DFT results

[DFT-r2SCAN] antiperovskite Gd3AlC: net magnetic moment μ = 0.00 μB/atom
[DFT-r2SCAN] thallium iodate (R3m): net magnetic moment μ = 0.00 μB/atom
[r²SCANh] LuCu2ScO4 (P-3m1): net magnetic moment μ = 0.00 μB/atom
[DFT-r2SCAN] Eu3Sn (Pm-3m): net magnetic moment μ = 5.47 μB/atom
[DFT-r2SCAN] GdCuPb (P63mc): net magnetic moment μ = 0.00 μB/atom
[DFT-r2SCAN] Na3Lu4AuO8 (R-3m): net magnetic moment μ = 0.00 μB/atom
[DFT-r2SCAN] Ni2PtZnAl2 (P-3m1): net magnetic moment μ = 0.00 μB/atom
[DFT-r2SCAN] CsAgF5 (P21): net magnetic moment μ = 0.00 μB/atom
[DFT-r2SCAN] Pb2(BO3)I (P321): net magnetic moment μ = 0.00 μB/atom
[DFT-PBE] ZrGeTe4 (Cmc21): net magnetic moment μ = 0.00 μB/atom
[DFT-r2SCAN] GdCu2MnO6 (C2/m): net magnetic moment μ = 0.70 μB/atom
[r²SCAN+rVV10] Mg7Bi5 (R3m): net magnetic moment μ = 0.00 μB/atom
[r²SCAN+rVV10] CsVTe2 (C2/m) (remark: the magnetic order is undecided): net magnetic moment μ = 0.00 μB/atom
[DFT-PBE] Ba2SnS4 (Ama2): net magnetic moment μ = 0.00 μB/atom
[DFT-r2SCAN] tricalcium magnesium disilicate (C2/c): net magnetic moment μ = 0.00 μB/atom
[DFT-r2SCAN] RbInGeTe4 (I-4): net magnetic moment μ = 0.00 μB/atom
[vdW-DF3-opt2] LuBiSe3 (C2/m): net magnetic moment μ = 0.00 μB/atom
[DFT-r2SCAN] CoVO4 (Cmcm): net magnetic moment μ = 0.00 μB/atom
[DFT-r2SCAN] Mn4TaS8 (P3m1): net magnetic moment μ = 0.00 μB/atom
[r²SCAN+rVV10] HfTi2O6 (P42/mnm): net magnetic moment μ = 0.00 μB/atom
[r²SCAN+U] Cs3CoFe3O8 (P1): net magnetic moment μ = 0.00 μB/atom
[DFT-PBE] GdFeF6 (Fm-3m): net magnetic moment μ = 0.25 μB/atom
[DFT-r2SCAN] K3Pt4Au2 (Imma): net magnetic moment μ = 0.00 μB/atom
[DFT-PBE] BaI2O6 (C2/c): net magnetic moment μ = 0.00 μB/atom
[r²SCAN+rVV10] TlC4Cl (P1): net magnetic moment μ = 0.00 μB/atom
[DFT-r2SCAN] La3Zn (Pm-3m): net magnetic moment μ = 0.00 μB/atom
[DFT-r2SCAN] Ca3MoAs3 (R-3): net magnetic moment μ = 0.00 μB/atom
[DFT-r2SCAN] TiNb4SiB2 (I4/mcm): net magnetic moment μ = 0.00 μB/atom
[DFT-r2SCAN] Na2Pd3O7 (C2/m): net magnetic moment μ = 0.00 μB/atom
[r²SCAN+U] manganic fluoride (Pnma): net magnetic moment μ = 1.00 μB/atom
[r²SCAN+rVV10] NaLuHf2O6 (Pmc21): net magnetic moment μ = 0.00 μB/atom
[rev-vdW-DF2] vacancy-ordered double perovskite Cs2PtBr6 (Fm-3m): net magnetic moment μ = 0.00 μB/atom